ilmenite-type MnNiO₃, -1% biaxial strain in the (0001) plane by DFT-HSE06 => lattice strain Δd/d0 of the (0001) planes 0.834 %
Cd₆Zn₂SSe₇ in P3m1, No. 156, +1.5% biaxial strain in the (0001) plane by DFT-HSE06 => lattice strain Δd/d0 of the (0001) planes -1.158 %
VS2 in R-3m, -1.6% biaxial strain in the (0001) plane by r2SCAN+D3(BJ) => lattice strain Δd/d0 of the (0001) planes 1.347 %
Cd₂Fe₃Si in R3̄m, No. 166, +1.6% biaxial strain in the (0001) plane by DFT-r2SCAN => lattice strain Δd/d0 of the (0001) planes -0.982 %
MoRuIrO₆ in P3m1, No. 156, +1% biaxial strain in the (0001) plane by DFT-r2SCAN => lattice strain Δd/d0 of the (0001) planes -0.757 %
TiMo3S2Se6 in P3m1, -1.5% biaxial strain in the (0001) plane by r2SCAN+D3(BJ) => lattice strain Δd/d0 of the (0001) planes 0.598 %
NiAs-type MgSe in P6₃/mmc, No. 194, +0.75% biaxial strain in the (0001) plane by DFT-r2SCAN => lattice strain Δd/d0 of the (0001) planes -0.272 %
InGa2N3 in P3m1, -1.2% biaxial strain in the (0001) plane by DFT-r2SCAN => lattice strain Δd/d0 of the (0001) planes 0.590 %
ordered WSe₁.₅Te₀.₅ in P3m1, No. 156, -1.5% biaxial strain in the (0001) plane by r2SCAN+rVV10 => lattice strain Δd/d0 of the (0001) planes 0.710 %
Cu₃Sn in P6₃/mmc, No. 194, -1% biaxial strain in the (0001) plane by DFT-r2SCAN => lattice strain Δd/d0 of the (0001) planes 0.920 %
GaBNSb in P3m1, +1.2% biaxial strain in the (0001) plane by DFT-r2SCAN => lattice strain Δd/d0 of the (0001) planes -0.275 %
SnCdTe2 in P3m1, +3% biaxial strain in the (0001) plane by r2SCAN+rVV10 => lattice strain Δd/d0 of the (0001) planes -3.288 %
HfSeH₂ in R3̄m, No. 166, -1% biaxial strain in the (0001) plane by HSE06+D3 => lattice strain Δd/d0 of the (0001) planes 0.282 %
HP-Bi₂O₃, +1.6% biaxial strain in the (0001) plane by DFT-r2SCAN => lattice strain Δd/d0 of the (0001) planes -0.193 %
Sn₄Si₃C in P3m1, No. 156, +2.25% biaxial strain in the (0001) plane by DFT-r2SCAN => lattice strain Δd/d0 of the (0001) planes -0.767 %
TiZr₃SSe₇ in P3m1, No. 156, +1% biaxial strain in the (0001) plane by HSE06+D3 => lattice strain Δd/d0 of the (0001) planes -0.338 %
MgCN2 in R-3m, +1% biaxial strain in the (0001) plane by DFT-r2SCAN => lattice strain Δd/d0 of the (0001) planes -0.291 %
hexagonal BN, -2.4% biaxial strain in the (0001) plane by r2SCAN+rVV10 => lattice strain Δd/d0 of the (0001) planes 0.009 %
GaBP₂ in P3m1, No. 156, +1.5% biaxial strain in the (0001) plane by DFT-HSE06 => lattice strain Δd/d0 of the (0001) planes -0.388 %
ilmenite-type LiNbO3 in R-3, +0.5% biaxial strain in the (0001) plane by DFT-r2SCAN => lattice strain Δd/d0 of the (0001) planes -0.149 %
Y₂Ni₂Te in P6̄m2, No. 187, -2% biaxial strain in the (0001) plane by DFT-r2SCAN => lattice strain Δd/d0 of the (0001) planes 1.637 %
CrTiSi3C5 in P3m1, -0.5% biaxial strain in the (0001) plane by DFT-r2SCAN => lattice strain Δd/d0 of the (0001) planes 0.246 %
ordered Ga₀.₂₅Al₀.₇₅N in R3m, No. 160, -1% biaxial strain in the (0001) plane by DFT-r2SCAN => lattice strain Δd/d0 of the (0001) planes 0.372 %
Al₃NP₂ in P3m1, No. 156, -1% biaxial strain in the (0001) plane by DFT-HSE06 => lattice strain Δd/d0 of the (0001) planes 0.456 %
ordered CaS₀.₅Se₀.₅ in R3̄m, No. 166, +0.75% biaxial strain in the (0001) plane by DFT-r2SCAN => lattice strain Δd/d0 of the (0001) planes -0.527 %
LiSc₂NbO₆ in R3, No. 146, +1.5% biaxial strain in the (0001) plane by DFT-HSE06 => lattice strain Δd/d0 of the (0001) planes -0.847 %
Ga₅Al₃TeSe₇ in P3m1, No. 156, -0.75% biaxial strain in the (0001) plane by r2SCAN+D3(BJ) => lattice strain Δd/d0 of the (0001) planes 0.397 %
NiO₂ in P6₃mc, No. 186, -1.5% biaxial strain in the (0001) plane by HSE06+D3 => lattice strain Δd/d0 of the (0001) planes 1.203 %
ScGaZnO4 in R3m, -0.75% biaxial strain in the (0001) plane by DFT-r2SCAN => lattice strain Δd/d0 of the (0001) planes 0.684 %
Pb₄Cd₂Se₅Te in P3̄m1, No. 164, -0.75% biaxial strain in the (0001) plane by DFT-HSE06 => lattice strain Δd/d0 of the (0001) planes 0.739 %
GeSi₅ in P3m1, No. 156, -0.75% biaxial strain in the (0001) plane by DFT-r2SCAN => lattice strain Δd/d0 of the (0001) planes 0.293 %
MoSTe in R3m, -1% biaxial strain in the (0001) plane by r2SCAN+D3(BJ) => lattice strain Δd/d0 of the (0001) planes 0.591 %